Rh₃Cu (C2/m, #12), neutral Cu vacancy, 32 atoms/cell
functional: r2SCAN+D3(BJ)-ATM
density of states within about 0.4 eV of the Fermi energy: 1.394 states/eV per atom

Sr₂Au₃AgAl₄ (C222, #21)
functional: LDA
density of states within about 0.4 eV of the Fermi energy: 0.481 states/eV per atom

Y₅Ag₂In (I4/mcm, #140)
functional: SOGGA
density of states within about 0.4 eV of the Fermi energy: 1.266 states/eV per atom

AlB2-type yttrium diboride
functional: PBEsol
density of states within about 0.4 eV of the Fermi energy: 0.344 states/eV per atom

IrCo5Al2 (Amm2)
functional: PBEsol
density of states within about 0.4 eV of the Fermi energy: 1.283 states/eV per atom
spin polarization near the Fermi level: -59.18 %
largest local magnetic moment (spin contribution): 1.420 μ_B

V₁₆SiC₄ (C2/m, #12)
functional: r²SCAN
density of states within about 0.4 eV of the Fermi energy: 0.723 states/eV per atom

CrRh₃ (Pm3̄m, #221)
functional: r²SCAN
density of states within about 0.4 eV of the Fermi energy: 1.027 states/eV per atom
spin polarization near the Fermi level: 24.55 %
largest local magnetic moment (spin contribution): 2.866 μ_B

Ag₅Al₂ (P1̄, #2), In-for-Al substitution, substitution level 1/8
functional: LDA
density of states within about 0.4 eV of the Fermi energy: 0.281 states/eV per atom

Ru₂PtGa₄ (I4/mmm, #139), neutral Ru antisite on the Ga site, 28 atoms/cell
functional: PBEsol
density of states within about 0.4 eV of the Fermi energy: 0.535 states/eV per atom

MnPd₂Ga (P4/mmm, #123), Ag-for-Pd substitution, substitution level 1/16
functional: r²SCAN
density of states within about 0.4 eV of the Fermi energy: 0.440 states/eV per atom
spin polarization near the Fermi level: -33.98 %
total spin magnetic moment of the cell: 34.93 μ_B
largest local magnetic moment (spin contribution): 4.077 μ_B

Zr5C2N3 (I4/mmm)
functional: LDA
density of states within about 0.4 eV of the Fermi energy: 0.273 states/eV per atom

Sr₃Ti₂O₆ (I4/mmm, #139)
functional: HSE06
density of states within about 0.4 eV of the Fermi energy: 0.162 states/eV per atom

TiHf₂NbO₈ (Cmm2, #35)
functional: PBEsol
density of states within about 0.4 eV of the Fermi energy: 0.407 states/eV per atom
spin polarization near the Fermi level: 46.37 %
largest local magnetic moment (spin contribution): 0.372 μ_B

TaMoS₂Se₂ (Pmc2₁, #26), neutral S vacancy (next to 1 Mo and 2 Ta), 24 atoms/cell
functional: optB88-vdW
density of states within about 0.4 eV of the Fermi energy: 0.420 states/eV per atom

CoV (Pm3̄m, #221), Al-for-Co substitution, substitution level 1/16
functional: PBEsol
density of states within about 0.4 eV of the Fermi energy: 1.238 states/eV per atom
spin polarization near the Fermi level: 36.06 %
total spin magnetic moment of the cell: 28.46 μ_B
largest local magnetic moment (spin contribution): 1.284 μ_B

La₄BiTe₇ (P4̄m2, #115)
functional: r²SCAN
remark: doubtful
density of states within about 0.4 eV of the Fermi energy: 0.182 states/eV per atom

D019 Ti₃Sn (P6₃/mmc, #194), Ni-for-Sn substitution, substitution level 1/6
functional: LDA
density of states within about 0.4 eV of the Fermi energy: 1.207 states/eV per atom

Pt₈Cu (I4/mmm, #139), Ni-for-Pt substitution (next to 2 Cu and 10 Pt), doped with 12.5% nickel
functional: PBEsol
density of states within about 0.4 eV of the Fermi energy: 1.409 states/eV per atom
spin polarization near the Fermi level: -8.77 %
largest local magnetic moment (spin contribution): 0.439 μ_B

ZrTaIr₆ (P4/mmm, #123), neutral Ir antisite on the Zr site, 32 atoms/cell
functional: PBEsol
density of states within about 0.4 eV of the Fermi energy: 0.625 states/eV per atom

La₂Rh₄Ge₃Si (P4̄m2, #115)
functional: rev-vdW-DF2
density of states within about 0.4 eV of the Fermi energy: 0.618 states/eV per atom

Ag₂TeSe₄ (Pbam, #55), Sb-for-Se substitution (2-fold site), substitution level 1/16
functional: r²SCAN
remark: doubtful: the cells may differ in a second way, such as a distortion that only some of them made, so their differences needn't come from the stated change
density of states within about 0.4 eV of the Fermi energy: 0.390 states/eV per atom

HfCr6P4 (P-6m2)
functional: PBEsol
density of states within about 0.4 eV of the Fermi energy: 1.044 states/eV per atom

FePtCu2 (P4mm), neutral Cu vacancy (next to 8 Cu and 4 Pt), 32-atom cell
functional: r²SCAN
density of states within about 0.4 eV of the Fermi energy: 0.540 states/eV per atom
spin polarization near the Fermi level: -42.99 %
total spin magnetic moment of the cell: 26.91 μ_B
largest local magnetic moment (spin contribution): 3.230 μ_B

ZrMoN₂ (R3̄, #148)
functional: r²SCAN
density of states within about 0.4 eV of the Fermi energy: 0.305 states/eV per atom

NiAu₂Zn (P4/mmm, #123), neutral Zn vacancy, 32 atoms/cell
functional: r2SCAN+rVV10
remark: doubtful
density of states within about 0.4 eV of the Fermi energy: 0.467 states/eV per atom

Ti₆PtSn₂ (P6̄2m, #189), neutral Ti interstitial, 27 atoms/cell
functional: HSE06
density of states within about 0.4 eV of the Fermi energy: 0.680 states/eV per atom

Ba₂Ir₃O₉ (I23, #197)
functional: optPBE-vdW
density of states within about 0.4 eV of the Fermi energy: 0.555 states/eV per atom

BaGa₂Ge₂ (P3̄m1, #164), Cu-for-Ge substitution, doped with 16.7% copper
functional: PBEsol
density of states within about 0.4 eV of the Fermi energy: 0.359 states/eV per atom

MnNi₆Zn (P4/mmm, #123), neutral Ni vacancy (site 1 of 2), 32 atoms/cell
functional: PBEsol
density of states within about 0.4 eV of the Fermi energy: 1.231 states/eV per atom
spin polarization near the Fermi level: -4.12 %
total spin magnetic moment of the cell: 21.21 μ_B
largest local magnetic moment (spin contribution): 3.072 μ_B

Pt3In7 (Im-3m), Li substituting for In (4-fold site), 1 in 28
functional: HSE06
density of states within about 0.4 eV of the Fermi energy: 0.229 states/eV per atom

D019 Mg₃Y (P6₃/mmc, #194), neutral Mg interstitial, 24 atoms/cell
functional: HSE06
density of states within about 0.4 eV of the Fermi energy: 0.520 states/eV per atom

Mo₂WAl (P4/mmm, #123)
functional: optB88-vdW
density of states within about 0.4 eV of the Fermi energy: 0.930 states/eV per atom